We ran r2SCAN on neutral Va_Nb in NbHf4N4 [I4/m, tetragonal] (36-atom host supercell) and found that its DOS within ~0.4 eV of EF is 0.285 states/eV per atom.
We ran r2SCAN on O_N (next to 5 Ti and 1 Zr) in Ti3ZrN4 [Cmmm, orthorhombic] (25% O substitution) and found that its DOS within ~0.4 eV of EF is 0.372 states/eV per atom.
We ran mBEEF on neutral Va_Si in Ga3Sc4Si [Pmm2, orthorhombic] (32-atom host supercell) and found that its DOS within ~0.4 eV of EF is 0.767 states/eV per atom.
When neutral Va_Pt in Al4Ni3Pt [I4/mmm, tetragonal] (32-atom host supercell) is calculated with PBEsol, the DOS within ~0.4 eV of EF is 0.432 states/eV per atom.
When Lu_Au in A15 AuV3 (1-in-8 replacement) is calculated with r2SCAN, the DOS within ~0.4 eV of EF is 1.286 states/eV per atom.
We ran r2SCAN on neutral Va_C (site 1 of 4) in Ge3SiC4 [Pm, monoclinic] (32-atom host supercell) and found that its DOS within ~0.4 eV of EF is 0.260 states/eV per atom.
When In8Sr [I4/mmm, tetragonal] is calculated with HSE06, the DOS within ~0.4 eV of EF is 0.392 states/eV per atom.
When Pb_Sb in NiPdSb [F-43m, cubic] (1-in-8 replacement) is calculated with PBEsol, the DOS within ~0.4 eV of EF is 0.684 states/eV per atom.